DFT results

product complex of the gas-phase ligand exchange Ni(tmeda)Cl2 + Al(CH3)3 → Ni(tmeda)(CH3)Cl + Al(CH3)2Cl, triplet; tmeda: tetramethylethylenediamine by ωB97X-V => length of the additional Cl-Al bond between the two reactants 2.27 Å, Mayer bond order (MBO) of the additional Cl–Al bond linking the reactants 0.68, sum of Hirshfeld atomic charges Σq over the fragment from reactant 1 0.28 e, excess of spin-up over spin-down electrons on the first reactant's atoms 1.80